Computed values

Cu5SnAs (P4/mmm), Pb_As, 1 in every 4 substituted
functional: r2SCAN
substitution energy: 1.3 eV